CH3OH adsorbed on the Al/Ir-terminated IrAl(110) surface
functional: rev-vdW-DF2
remark: this method missed its lab check on binding energies
adsorption Gibbs free energy ΔG_ads(T, p) at T = 200 °C and p = 10 Pa, harmonic approximation: 0.41 eV
adsorption Gibbs free energy ΔG_ads(T, p) at T = 300 °C and p = 10 Pa, harmonic approximation: 0.64 eV
adsorption Gibbs free energy ΔG_ads(T, p) at T = 400 °C and p = 10 Pa, harmonic approximation: 0.88 eV